Computed values

compound  symmetry  system  functional  result
BaLa2O2  I4/mmm  lattice parameters set to BaY2O2 values  BLYP  minimum optical phonon frequency ω_min at the Γ point (imaginary modes negative) 31.22 cm-1
BaHgAsH  P4/nmm  -  LDA  minimum optical phonon frequency ω_min at the Γ point (imaginary modes negative) 46.97 cm-1
Cu2Al3  P-3m1  +2% [11-20] uniaxial strain  vdW-DF-cx  minimum optical phonon frequency ω_min at the Γ point (imaginary modes negative) 105.6 cm-1
NaTl4Br3I2  C2/m  -  r2SCAN  minimum optical phonon frequency ω_min at the Γ point (imaginary modes negative) 19.91 cm-1; average ε∞ 4.404; direction-averaged n(0) 2.099
MoZn5  Cmmm  -  PBEsol  minimum optical phonon frequency ω_min at the Γ point (imaginary modes negative) 113.6 cm-1
La2PSb  P4/mmm  -  LDA  minimum optical phonon frequency ω_min at the Γ point (imaginary modes negative) 68.32 cm-1
Al3SbSe2  Immm  at 0.5 GPa  PBEsol  minimum optical phonon frequency ω_min at the Γ point (imaginary modes negative) 56.57 cm-1
Cs2TiCl4Br2  C2/m  -  r2SCAN  minimum optical phonon frequency ω_min at the Γ point (imaginary modes negative) 36.12 cm-1; average ε∞ 3.332; direction-averaged n(0) 1.825
L11 PtCu  R-3m  pressure: 9 GPa  MEAM (force field)  minimum optical phonon frequency ω_min at the Γ point (imaginary modes negative) 108.6 cm-1
SrHOI  P6_3mc  -  PBEsol  minimum optical phonon frequency ω_min at the Γ point (imaginary modes negative) 26.34 cm-1; average ε∞ 3.615; direction-averaged n(0) 1.901; birefringence (ne − no) -0.017
NaBiTe2  R-3m  -  PBEsol  minimum optical phonon frequency ω_min at the Γ point (imaginary modes negative) 72.95 cm-1; average ε∞ 13.97; direction-averaged n(0) 3.738
InAl3PSb3  R3m  -  optPBE-vdW  minimum optical phonon frequency ω_min at the Γ point (imaginary modes negative) 39.06 cm-1